A (11-20) film of BaTiF6 (about 7 Å thick) was studied in mBEEF, where its ionization energy equals 9.9 eV.

ScAgGe in P-6m2 was studied in PET-OMAD-S (machine-learned potential), where its elastic constant C44 equals 55.74 GPa, its Poisson's ratio (Hill average) equals 0.279, its longitudinal speed of sound in a polycrystal equals 4.818 km/s, its transverse speed of sound in a polycrystal equals 2.667 km/s and its elastic Debye temperature equals 337.1 K.